Calculated properties

DFT-HSE06 run on cubic CaIn5O8 (F-43m), point defect Pb_In (4-fold site), 1 in every 20 substituted finished: density of states within about 0.4 eV of the Fermi level = 0.071 states/eV per atom
MS-B86bl run on Zr3TiMo2N6 (P-1), neutral Mo-on-Zr antisite (site 2 of 2), 36-atom cell finished: density of states within about 0.4 eV of the Fermi level = 0.379 states/eV per atom
DFT-PBEsol run on orthorhombic Ni6In2SnSb (Pmm2), neutral point defect Vac_Ni (next to 2 In, 6 Ni, 2 Sb and 1 Sn), 30 atoms/cell finished: density of states within about 0.4 eV of the Fermi level = 0.609 states/eV per atom
OFR2 run on orthorhombic Y7Pt2Se2 (Imm2) finished: density of states within about 0.4 eV of the Fermi level = 0.810 states/eV per atom
LAK run on monoclinic Si2CGe (Cm), point defect Ga_Si (site 4 of 6), Ga doping level: 8.33% finished: density of states within about 0.4 eV of the Fermi level = 0.098 states/eV per atom
DFT-HSE06 run on TaV2Ru (F-43m), neutral V vacancy (next to 4 Ta and 4 V), 32-atom cell finished: density of states within about 0.4 eV of the Fermi level = 0.644 states/eV per atom
DFT-r2SCAN run on trigonal TaMoS2Se2 (P3m1), point defect I_Se (site 1 of 4), 1 in every 12 substituted finished: density of states within about 0.4 eV of the Fermi level = 0.441 states/eV per atom
DFT (LDA) run on Nb2Mo2S3Se5 (P3m1) finished: density of states within about 0.4 eV of the Fermi level = 0.418 states/eV per atom
DFT-HSE06 run on tetragonal Y2Co4GaGe3 (P-4m2), point defect In_Ga, 1 in every 4 substituted finished: density of states within about 0.4 eV of the Fermi level = 0.491 states/eV per atom
WC run on L12 AgCu3 (Pm-3m), neutral point defect Ag_Cu, 32 atoms/cell finished: density of states within about 0.4 eV of the Fermi level = 0.299 states/eV per atom
DFT-PBEsol run on tetragonal La3ScSn12 (P4/mmm) finished: density of states within about 0.4 eV of the Fermi level = 0.566 states/eV per atom
TM run on rhombohedral TaS2 (R-3m) finished: density of states within about 0.4 eV of the Fermi level = 0.469 states/eV per atom
DFT (LDA) run on hexagonal Hf4ZnInN2 (P-6m2), neutral point defect Hf_Zn, 32 atoms/cell finished: density of states within about 0.4 eV of the Fermi level = 0.458 states/eV per atom
DFT-r2SCAN run on tetragonal ordered W0.5Mo0.5Si (P4mm) finished: density of states within about 0.4 eV of the Fermi level = 0.306 states/eV per atom
DFT-r2SCAN run on hexagonal Zr12C6As2PSe3 (P-62m) finished: density of states within about 0.4 eV of the Fermi level = 0.357 states/eV per atom, energy of mixing from Zr4C2PSe and Zr4C2AsSe in the P-6m2 structure = 2.094 meV/atom
BEEF-vdW run on tetragonal MnIr3 (I4/mmm) finished: density of states within about 0.4 eV of the Fermi level = 0.936 states/eV per atom, largest spin moment on one atom = 2.856 μB